Task: estimate the TASK result for near-interfacial O_i defect in an a-Al2O3/a-SiO2 stack (5.5 Å into the amorphous SiO2 from interface 1, bonded to 2 Si at charge +1, bonded to 2 Si at charge -2) (remark: one site in one model; one charge is only metastable; the defect moves or rebonds away from this site; not converged with the cell's size; the same calculation in HSE06 missed its lab check).
Answer: (+1/0) charge transition level above the VBM of amorphous Al2O3 -0.11 eV